{"compound": "Ba₂SiS₄", "space_group": "P2₁/m, no. 11", "system": "Va_S⁰ defect (site 1 of 3), 28-atom supercell", "method": "PBE0", "calculated widest gap near the Fermi level [eV]": 3.561, "calculated gap between filled and empty levels [eV]": 3.561}